Calculations on SiH3Me adsorbed on hydroxylated α-Al2O3(0001), with 15.3 bridging OH per nm² (coverage 0.73 per nm², intact) with r²SCAN+rVV10 (remark: not checked against measurements) yield an adsorption energy (negative if bound) of -0.37 eV.